Calculated properties

Crystal	Symmetry	System	Theory	Remark	Result
LuLaO$_3$	R-3	-	r2SCAN	without LO-TO splitting	maximum zone-center phonon frequency (no LO-TO splitting) 571 1/cm
Au$_2$Te$_2$S	C2/m	-	PBEsol	-	formation energy per atom 0.0 eV per atom
In$_2$AlSe$_2$S$_2$	C2/m	-	HSE06	-	theoretical E$_{gap}$ 0.0 eV
In$_2$KCsCl$_6$	R3	-	MS0	-	hole effective mass m$_h$* harmonically averaged over directions 1.119 m_e
RbK2TlI4	P2/m	-	HSE06	-	lowest zone-center optical phonon frequency (negative if imaginary) 24.85 1/cm
MgNaRbO$_2$	C2/c	at 20 GPa	r2SCAN	-	lowest zone-center optical phonon frequency (negative if imaginary) 81.52 1/cm; average electronic part of the relative permittivity 2.899; orientationally averaged refractive index in the long-wavelength limit 1.702
ZnNi$_3$C	Pm-3m	-	CHGNet 0.3.0 (machine-learned potential)	-	lowest zone-center optical phonon frequency (negative if imaginary) 50.02 1/cm
MgTe	R-3m	-0.5% (0001) biaxial strain	r²SCAN+D3(BJ)	-	lowest zone-center optical phonon frequency (negative if imaginary) 64.36 1/cm
GaAlAs2	P3m1	+1.5% biaxial strain in the (0001) plane, other dimensions held	PBEsol	-	E$_{strained}$ − E$_{unstrained}$ 5.267 meV/atom; average in-plane stress (σ$_{xx}$ + σ$_{yy}$)/2 (tensile > 0) 2.484 GPa
Ti$_3$Se	R-3c	-	HSE06	-	lowest zone-center optical phonon frequency (negative if imaginary) -104.7 1/cm
PtPdS$_2$	Pmmm	-	MS-PBEl	-	average volume per atom 19 Å³ per atom
TlHTe	P-1	-	HSE06+D3	-	unit-cell parameter a 4.440 Å; lattice parameter b 4.442 Å; volumetric mass density 6.008 g/cm3; mean nearest-neighbour distance 2.161 Å; average distance from Te to its 9 nearest neighbors 3.416 Å
In$_2$YCsI$_6$	R3	-	PBEsol	-	average electronic part of the relative permittivity 4.813; orientationally averaged refractive index in the long-wavelength limit 2.194
ScMn5	F-43m	-	r²SCAN-L	not the ground state; doubtful	formation energy per atom 0.2 eV per atom
Al$_3$MnTiZrHf	P3m1	-	PBEsol	-	formation energy per atom -0.3 eV per atom
Ga$_2$InB$_2$P$_5$	R3m	-	PET-MAD-S 1.6 (machine-learned potential)	-	elastic stiffness c44 56.52 GPa; Poisson's ratio from the Hill-averaged bulk and shear moduli 0.241; empirical Vickers hardness estimate 9.010 GPa; longitudinal sound velocity v$_l$ (polycrystalline) 6.555 km s⁻¹; transverse wave speed c$_T$ in a polycrystalline solid 3.831 km s⁻¹; elastic-constant Debye temperature T$_D$ 486.4 K